monoclinic La$_6$P$_2$NS$_3$ (C2/m, no. 12); r2SCAN+rVV10; 2p orbital population per N atom (occupied states): 4.0; band center ε_2p − E$_F$ of occupied N states: -2.64 eV; 3p orbital population per S atom (occupied states): 4.6; band center ε_3p − E$_F$ of occupied S states: -4.26 eV
BaNiRuAs2 (I-4m2); DFT (r2SCAN); 5p orbital population per Ba atom (occupied states): 6.0; band center ε_5p − E$_F$ of occupied Ba states: -14.22 eV; 3d orbital population per Ni atom (occupied states): 8.9; band center ε_3d − E$_F$ of occupied Ni states: -2.35 eV; 4d orbital population per Ru atom (occupied states): 7.5; band center ε_4d − E$_F$ of occupied Ru states: -2.95 eV
monoclinic K$_2$Pu$_2$HfTe$_6$ (C2/m, no. 12); r2SCAN+rVV10; 3p orbital population per K atom (occupied states): 6.0; barycentre of the filled part of the K 3p band referenced to the valence band edge E$_v$: -14.27 eV; 6d orbital population per Pu atom (occupied states): 2.1; 5f orbital population per Pu atom (occupied states): 5.3; barycentre of the filled part of the Pu 5f band referenced to the valence band edge E$_v$: -0.82 eV; 5d orbital population per Hf atom (occupied states): 2.6
tetragonal Pd$_6$GeBi (P4/mmm, no. 123); DFT (r2SCAN); 6s orbital population per Bi atom (occupied states): 1.7; band center ε_6s − E$_F$ of occupied Bi states: -11.50 eV; 6p orbital population per Bi atom (occupied states): 2.9; band center ε_6p − E$_F$ of occupied Bi states: -4.81 eV
Sm3Rh4Sn13 (Pm-3n); DFT (r2SCAN); 5p orbital population per Sn atom (occupied states): 2.5; band center ε_5p − E$_F$ of occupied Sn states: -3.30 eV
monoclinic Y$_4$CSe (C2/c, no. 15); DFT (r2SCAN); 4d orbital population per Y atom (occupied states): 2.0; band center ε_4d − E$_F$ of occupied Y states: -1.91 eV; 2p orbital population per C atom (occupied states): 3.4; band center ε_2p − E$_F$ of occupied C states: -2.33 eV; 4p orbital population per Se atom (occupied states): 4.6; band center ε_4p − E$_F$ of occupied Se states: -4.77 eV
orthorhombic Rb$_2$Pt(CN)$_4$ (Imma, no. 74); DFT (r2SCAN); 2p orbital population per N atom (occupied states): 3.6; barycentre of the filled part of the N 2p band referenced to the valence band edge E$_v$: -2.85 eV
orthorhombic Ca(SCN)$_2$·2H$_2$O (Pnma, no. 62); r2SCAN+rVV10; 2p orbital population per C atom (occupied states): 2.1; barycentre of the filled part of the C 2p band referenced to the valence band edge E$_v$: -3.96 eV; 2p orbital population per O atom (occupied states): 5.0; barycentre of the filled part of the O 2p band referenced to the valence band edge E$_v$: -5.65 eV; 2p orbital population per N atom (occupied states): 3.7; barycentre of the filled part of the N 2p band referenced to the valence band edge E$_v$: -3.35 eV